Simulation summary

Calculations on Bi$_2$GaLa [P6/mmm, no. 191] with r²SCAN+rVV10 yield a mean phonon frequency (La) of 101 cm-1, a mean phonon frequency (Ga) of 128 cm-1 and a mean phonon frequency (Bi) of 73 cm-1.